Computed values

When orthorhombic C3Si5 in No. 38 (at 12 GPa) is calculated with GGA-PBEsol, the lattice parameter along the a axis is 2.716 angstrom, the lattice constant b is 6.387 angstrom, the unit-cell parameter c is 10.42 angstrom, the ρ is 3.243 g/cm^3, the mean nearest-neighbour distance is 1.798 angstrom and the shortest Si–neighbor distance in the first coordination shell is 1.826 angstrom. We ran GGA-PBEsol on monoclinic AgBr8CuGa2 in No. 5 and found that its polycrystalline shear wave velocity is 1.039 km s⁻¹ and its ΘD (elastic) is 109.5 K. When rhombohedral CsO2Y in No. 166 is calculated with r²SCAN, the mean atomic volume is 19 Å3/atom. When tetragonal Ge2SnTe2Ti in No. 99 (+1.2% uniaxial strain along [001]) is calculated with LDA, the mean density of states in a window of roughly ±0.2 eV centred on EF is 0.440 states/eV per atom, the elastic strain energy is 0.657 meV/atom and the longitudinal stress in uniaxial tension (+) or compression (−) is 0.753 GPa. When orthorhombic ordered Sn0.1Si0.5Ge0.4 in No. 44 is calculated with PET-OMAD-S (machine-learned potential), the E_form is 0.1 eV/atom. We ran HSE06 on rhombohedral AgBa2Br6K in No. 146 and found that its calculated direct band gap is 4.551 eV. We ran r2SCAN+SOC on tetragonal AuIr4PdZn6 in No. 139 and found that its mean atomic volume is 14 Å3/atom. We ran r2SCAN+rVV10 on HfTiV2Ge2 in I4mm and found that its calculated band gap Eg is 0.0 eV. We ran r²SCAN on monoclinic BaLaO6SrTa in No. 8 and found that its electron band mass is 0.92 m_0. When tetragonal PPt5Ti in No. 123 (+2.25% shear strain between [110] and [001]) is calculated with HSE06, the mean density of states in a window of roughly ±0.2 eV centred on EF is 0.402 states/eV per atom, the elastic strain energy is 1.204 meV/atom and the shear stress τ is 1.198 GPa. We ran GGA-PBEsol on orthorhombic HRbS in No. 63 (-1% biaxial strain in the (001) plane) (remark: without LO-TO splitting) and found that its highest-frequency Γ mode without LO–TO splitting is 2530 cm^-1. We ran r²SCAN on orthorhombic MnNi4Pt in No. 65 (+1.5% uniaxial strain along [100]) and found that its longest center-to-vertex distance in the Pt coordination polyhedron is 2.621 angstrom and its mean transverse normal strain is -0.530 %.